First-principles data

bare Cu(111), O atom (bonded to C and Si, and to Cu of the surface; one of 2 alike) of intact adsorbed Si(nPr)(OMe)3, coverage 0.67 per nm²; PBEsol ΔSCF on r2SCAN+rVV10 geometries (remark: not checked against measurements); core-level O 1s binding-energy shift (relative to O bonded to C and Si in gaseous Si(nPr)(OMe)3, after adding the adsorbate-free surface's work function) -0.18 eV
low-density a-InGaZnO₄ (ρ = 4.75 g/cm³), O atom (neighbours Zn at 1.83 Å (which has 3 O), Zn at 1.94 Å (4 O), In at 2.03 Å (5 O)), defect-free, quenched sample 2; r2SCAN ΔSCF (remark: not checked against measurements; a learned potential made the glass); EB(O 1s) − ⟨EB(O 1s, defect-free film)⟩ -0.63 eV
alpha-quartz SiO₂, Zr_Si–F_O complex, charge -1, atom: O with 1 Si at 1.60 Å and 1 Zr at 1.96 Å, 2.0 Å from the defect; r2SCAN ΔSCF (remark: such values missed their lab check); EB(O 1s) − EB(O 1s, perfect crystal) -2.18 eV; initial-state component of the oxygen 1s XPS chemical shift, referenced to the defect-free host -1.49 eV; screening contribution to the O 1s binding-energy shift with respect to the pristine crystal -0.69 eV
a-In-Ga-O (cation ratio In:Ga = 3:1), O atom (neighbours In at 2.10 Å (which has 5 O), In at 2.16 Å (5 O), In at 2.22 Å (6 O); 3.62 Å from the defect) at an O vacancy holding one H (charge -1; as H on metal; the missing O was bonded to 3 In and 1 Ga; nearest metals In at 2.0 Å, Ga at 2.1 Å, In at 2.5 Å, In at 3.3 Å and In at 3.6 Å); r2SCAN ΔSCF (remark: not checked against measurements; a learned potential made the glass; it may ionize in a larger cell; metals trap two of the electrons, and in HSE06 such forms are almost never as stable as charge +1; includes a lasting rearrangement of the glass; without the cell's charged background, about 0.2 eV higher per unit of positive charge); EB(O 1s) − ⟨EB(O 1s, defect-free film)⟩ -0.33 eV
amorphous SiO₂ on the (010) surface of β-Ga₂O₃, O atom (bonded to 1 Si at 1.67 Å and 2 Ga at 1.88 to 1.99 Å; 0.4 Å into the amorphous SiO2 from the interface) in a stack; HSE06 ΔSCF (remark: atoms' shifts narrowly missed their lab check; one small model of the interface; includes this model's interface dipole); ΔBE of O 1s (reference: mean line inside β-Ga₂O₃) 0.93 eV
a-In-Ga-O (cation ratio In:Ga = 2:1), O atom (neighbours Ga at 1.86 Å (which has 4 O), Ga at 1.90 Å (5 O), In at 2.28 Å (6 O), In at 2.45 Å (6 O)), defect-free, quenched sample 2; r2SCAN ΔSCF (remark: not checked against measurements; a learned potential made the glass); EB(O 1s) − ⟨EB(O 1s, defect-free film)⟩ 0.42 eV
a-In–Ga–Zn–O with cation ratio In:Ga:Zn = 3:1:1, O atom (of a hydroxyl; neighbours Ga at 2.03 Å (which has 6 O), In at 2.18 Å (4 O), In at 2.22 Å (6 O); H at 0.971 Å; 0.97 Å from the defect) at interstitial H (charge -1; as a hydroxyl; nearest metals Ga at 2.3 Å, In at 2.5 Å, In at 2.5 Å, In at 2.8 Å and Ga at 2.9 Å); LAK ΔSCF on r2SCAN geometries (remark: a learned potential made the glass; it may ionize in a larger cell; metals trap two of the electrons, and in HSE06 such forms are almost never as stable as charge +1; includes a lasting rearrangement of the glass; without the cell's charged background, about 0.2 eV higher per unit of positive charge); EB(O 1s) − ⟨EB(O 1s, defect-free film)⟩ 1.55 eV
monoclinic ZrO₂(001) slab supported on non-crystalline SiO₂, O atom (bonded to 2 Si at 1.69 Å and 1 Zr at 2.37 Å; 0.5 Å into the amorphous SiO2 from the interface) in a stack; r2SCAN ΔSCF on HSE06 geometries (remark: atoms' shifts narrowly missed their lab check; one small model of the interface; includes this model's interface dipole); ΔEB(O 1s) relative to the average inside monoclinic ZrO₂ 2.24 eV
α-Al2O3 in R-3c, Te on O's site, charge 0, atom: O with 4 Al at 1.80 to 2.25 Å, 2.8 Å from the defect; PBEsol ΔSCF on r2SCAN geometries (remark: such values missed their lab check); EB(O 1s) − EB(O 1s, perfect crystal) -0.73 eV
SiO2 on Si(001) (model 2), O atom (bonded to 2 Si at 1.62 to 1.64 Å with an angle of 144°; 3.5 Å from the defect's centre; 2.8 Å into the Si from the interface) at a regular Si-Si bond with added H (charge 0; spin moment 1 μB; 1.8 Å into the Si from the interface) in a stack; r2SCAN ΔSCF on HSE06 geometries (remark: atoms' shifts narrowly missed their lab check; one small model of the interface; the mean of any spin-split line; atoms move off their sites; the passivant doesn't stay bonded at the defect; the named bond stays whole, and another breaks; includes this model's interface dipole); O 1s core-level shift with respect to the mean binding energy in the interior of a-SiO₂ without the defect -1.61 eV
monoclinic HfO₂, V_O–F_O complex, charge -1, on the O site with 4 Hf at 2.14 to 2.25 Å and the O site with 3 Hf at 2.04 to 2.14 Å, atom: O with 3 Hf at 2.04 to 2.13 Å, 3.5 Å from the defect; PBEsol ΔSCF on r2SCAN geometries (remark: such values missed their lab check); oxygen 1s core-electron binding energy minus its value at the same site in the defect-free lattice -0.48 eV; O 1s core-level binding energy shift relative to the average over O sites in the perfect crystal -0.72 eV
uncovered (111) face of rhodium, O atom (bonded to O, and to Rh of the surface; one of 2 alike) of intact adsorbed O3, coverage 1.01 per nm²; r2SCAN ΔSCF on r2SCAN+rVV10 geometries (remark: not checked against measurements; at best metastable, as a reacted form is lower); shift in the oxygen 1s binding energy with respect to oxygen bonded to oxygen in gaseous O₃, once the adsorbate-free surface's work function is added -6.18 eV; initial-state part of the O 1s XPS chemical shift relative to oxygen bonded to one neighboring oxygen in O₃ vapor (work function of the surface before adsorption added) -1.24 eV; screening contribution to the O 1s binding energy shift vs. O bonded to O in gaseous O₃ (adsorbate-free surface work function added) -4.94 eV
a-In-Zn-O (cation ratio In:Zn = 1:5), O atom (of a hydroxyl; neighbours Zn at 2.01 Å (which has 4 O), Zn at 2.03 Å (4 O), Zn at 2.10 Å (4 O); H at 0.977 Å; 0.98 Å from the defect) at interstitial H (charge -1; as a hydroxyl; nearest metals In at 2.3 Å, Zn at 2.4 Å, Zn at 2.5 Å, Zn at 2.5 Å and Zn at 2.6 Å); LAK ΔSCF on r2SCAN geometries (remark: a learned potential made the glass; metals trap two of the electrons, and in HSE06 such forms are almost never as stable as charge +1; without the cell's charged background, about 0.2 eV higher per unit of positive charge); EB(O 1s) − ⟨EB(O 1s, defect-free film)⟩ 1.55 eV
HfO₂/SiO₂ gate stack on Si(110), O atom (bonded to 1 Si at 1.60 Å and 1 Hf at 1.94 Å with an angle of 142°; 3.3 Å from the defect's centre; 1.3 Å into the amorphous SiO2 from the SiO2/HfO2 interface nearest the channel's lower face) at interstitial H (charge -1; 2.3 Å into the amorphous SiO2 from the SiO2/HfO2 interface nearest the channel's lower face) in a stack; PBEsol ΔSCF on HSE06 geometries (remark: atoms' shifts narrowly missed their lab check; one small model of the interface; a bond of the stack has broken); ΔEB(O 1s) relative to the average inside the defect-free amorphous SiO₂ on the upper channel surface -1.14 eV; initial-state part of the O 1s shift (relative to the mean line inside the amorphous SiO2 on the channel's upper face without the defect) -0.78 eV; final-state (screening) part of the O 1s shift (relative to the mean line inside the amorphous SiO2 on the channel's upper face without the defect) -0.36 eV
o-phase Hf₀.₅Zr₀.₅O₂(100) on an amorphous SiO₂ layer, O atom (bonded to 1 Si at 1.69 Å, 1 Zr at 2.20 Å and 1 Hf at 2.48 Å; 2.0 Å from the defect's centre; 0.1 Å into the amorphous SiO2 from the interface) at an O vacancy (charge +2; 1.8 Å into the orthorhombic Hf0.5Zr0.5O2 from the interface) in a stack; r2SCAN ΔSCF on HSE06 geometries (remark: atoms' shifts narrowly missed their lab check; one small model of the interface; the alloy is an ordered stand-in; includes this model's interface dipole); core-level O 1s binding-energy shift (relative to the mean line inside the orthorhombic Hf0.5Zr0.5O2 without the defect) 0.99 eV
amorphous HfO2 on amorphous InGa3Zn2O8, O atom (bonded to 3 Ga at 1.89 to 2.21 Å and 1 In at 2.19 Å; 6.1 Å into the amorphous InGa3Zn2O8 from the interface) in a stack; r2SCAN ΔSCF on HSE06 geometries (remark: atoms' shifts narrowly missed their lab check; one small model of the interface); O 1s CLS vs. mean BE inside a-InGa₃Zn₂O₈ 0.42 eV
uncovered (0001) face of ruthenium, O atom (bonded to C and Al, and to Ru of the surface) of intact adsorbed AlMe2(OiPr), coverage 0.99 per nm²; RPBE ΔSCF on r2SCAN+rVV10 geometries (remark: not checked against measurements; at best metastable, as a reacted form is lower); core-level O 1s binding-energy shift (relative to O bonded to C and Al in gaseous AlMe2(OiPr), after adding the adsorbate-free surface's work function) -0.46 eV
amorphous In-Ga-Zn oxide (In:Ga:Zn = 5:1:6), O atom (neighbours Zn at 2.05 Å (which has 4 O), In at 2.08 Å (5 O), In at 2.17 Å (6 O), In at 2.18 Å (6 O)), defect-free, quenched sample 1; r2SCAN ΔSCF (remark: not checked against measurements; a learned potential made the glass); EB(O 1s) − ⟨EB(O 1s, defect-free film)⟩ 0.00 eV
amorphous In-Ga-Zn oxide (In:Ga:Zn = 3:1:2), O atom (of those within 4 Å) whose 1s level changes most at an O vacancy (charge +2); LAK ΔSCF on r2SCAN geometries (remark: not checked against measurements; a learned potential made the glass; without the cell's charged background, about 0.2 eV higher per unit of positive charge; some sites include a lasting rearrangement of the glass); O 1s XPS binding-energy shift from the element's average in the defect-free film (mean over the 3 sites with a bonding environment of 1 In, 1 Ga and 1 Zn) 0.38 eV
HfSiO₄ in I4₁/amd, #141, point defect V_O, charge +2, atom: O with 2 Si at 1.65 to 1.76 Å and 1 Hf at 2.29 Å, 4.2 Å from the defect; HSE06 ΔSCF on r2SCAN geometries (remark: such values missed their lab check); EB(O 1s) − EB(O 1s, perfect crystal) 1.80 eV
beta-Ga2O3 in C2/m, N on O's site next to a vacancy of O, charge -1, on the O site with 3 Ga at 1.84 to 1.94 Å and the O site with 4 Ga at 1.87 to 2.07 Å, atom: O with 4 Ga at 1.85 to 2.14 Å, 2.7 Å from the defect; HSE06 ΔSCF on r2SCAN geometries (remark: such values missed their lab check); oxygen 1s core-electron binding energy minus its value at the same site in the defect-free lattice -0.65 eV; O 1s core-level binding energy shift relative to the average over O sites in the perfect crystal -0.55 eV
a-Al₂O₃ on a-In₃GaZn₂O₈, O atom (bonded to 1 H at 1.01 Å, 1 Zn at 2.02 Å and 2 In at 2.12 to 2.41 Å; bonded to the added H; 6.6 Å into the amorphous In3GaZn2O8 from the interface) at Sn on In's site with added H (charge +2; 7.1 Å into the amorphous In3GaZn2O8 from the interface) in a stack; r2SCAN ΔSCF on HSE06 geometries (remark: atoms' shifts narrowly missed their lab check; one small model of the interface); O 1s core-level shift with respect to the mean binding energy in the interior of a-In₃GaZn₂O₈ without the defect 1.94 eV
4H-SiC, P_C–O_C complex, 4H polytype, charge +1, on the C site with 4 Si at 1.89 Å, atom: O with 2 Si at 1.68 to 1.69 Å, part of the defect; PBEsol ΔSCF on r2SCAN geometries (remark: such values missed their lab check); O 1s XPS chemical shift vs. O on the C site (q = +2) -2.11 eV
Si₀.₇₅Ge₀.₂₅(001)/SiO₂ heterostructure with the Si₀.₇₅Ge₀.₂₅ epitaxially strained to Si, O atom (bonded to 2 Si at 1.62 Å with an angle of 148°; 2.4 Å from the defect's centre; 5.5 Å into the amorphous SiO2 from the interface) at an O vacancy (charge 0; 4.5 Å into the amorphous SiO2 from the interface) in a stack; HSE06 ΔSCF (remark: atoms' shifts narrowly missed their lab check; one small model of the interface; the alloy is an ordered stand-in); change in the same atom's O 1s binding energy on introducing the defect -0.11 eV